Simulation summary

compound & space group & method & result \\
\hline
Pt$_{3}$Ni$_{5}$ & I$\bar{4}$m2 & DFT (r2SCAN) & ΔE$_{f}$ -0.1 eV atom⁻¹ \\
C$_{24}$H$_{18}$N$_{6}$ & P$\bar{1}$ & vdW-DF3-opt1 & lowest optical phonon frequency at Γ (imaginary shown as negative) -79.84 cm⁻¹ \\
SrTaO$_{3}$ & I4/mcm & DFT (r2SCAN) & volume per atom 13 Å³ per atom \\
Ca$_{4}$ZnTe$_{5}$ & R$\bar{3}$m & PET-MAD-S 1.6 (machine-learned potential) & ΔE$_{f}$ -1.6 eV atom⁻¹ \\